[PET-OMat-S (machine-learned potential)] orthorhombic MoCoGe (Pnma) (remark: without LO-TO splitting): highest-frequency Γ mode without LO–TO splitting = 313 cm^-1
[MACE-MPA-0 (machine-learned potential)] rhombohedral Nb2TiZr2N5 (R3m) (remark: without LO-TO splitting): highest-frequency Γ mode without LO–TO splitting = 491 cm^-1